Formula	Case	Theory	Remark	Ratio of the proton's diffusivity to the deuteron's (at 100 °C)	Ratio of the proton's diffusivity to the deuteron's (at 200 °C)	Ratio of the proton's diffusivity to the deuteron's (at 300 °C)	Ratio of the proton's diffusivity to the deuteron's (at 400 °C)
interstitial hydrogen in amorphous indium gallium oxide (In:Ga = 1:2)	180-atom supercell, sample 1	r²SCAN + transition-state theory	a learned potential made the glass; not checked against measurements	2.8	2.0	1.7	1.6
interstitial H in amorphous In-Ga-Zn oxide (In:Ga:Zn = 5:1:3)	168-atom sample no. 1	r²SCAN + transition-state theory	a learned potential made the glass; not checked against measurements	1.5	1.5	1.5	1.4
interstitial hydrogen in amorphous indium zinc oxide (In:Zn = 1:3)	153-atom supercell, sample 6	r²SCAN + transition-state theory	a learned potential made the glass; not checked against measurements	1.6	1.5	1.4	1.4
interstitial hydrogen in amorphous gallium zinc oxide (Ga:Zn = 1:2)	156-atom supercell, sample 4	r²SCAN + transition-state theory	a learned potential made the glass; not checked against measurements	2.2	1.7	1.5	1.4
H_i in a-InGaZnO4	168-atom supercell, sample 1	r²SCAN + transition-state theory	a learned potential made the glass; not checked against measurements	2.5	1.7	1.5	1.3
interstitial hydrogen in amorphous indium gallium oxide (In:Ga = 3:1)	180-atom supercell, sample 6	r²SCAN + transition-state theory	a learned potential made the glass; not checked against measurements	1.6	1.5	1.4	1.4
H interstitial in amorphous In-Ga-Zn-O (In:Ga:Zn = 1:3:6)	154-atom supercell, sample 3	r²SCAN + transition-state theory	a learned potential made the glass; not checked against measurements	3.0	2.4	2.1	1.8